Calculated properties

compound & symmetry & case & theory & remark & energy relative to the P21 order [meV/atom] \\
\hline
ordered PdTe$_{0.5}$Se$_{0.5}$S & P1 & P1 order with 56% unlike pairs & AM05 & doubtful: it includes the strain energy of another functional's geometry & 1.968 \\